Simulation summary

An iron-for-aluminum substitution (FeAl) in L12 Al3Sc in No. 221 was studied in r2SCAN meta-GGA (remark: not checked against measurements), where its slope of the formation energy with tensile strain under uniaxial stress along [100] (maximum over orientations) equals 16 meV/%.